Formula, Space group, Functional, Atomic volume [Å^3/atom]
Sc2S, R-3m, r²SCAN+rVV10, 20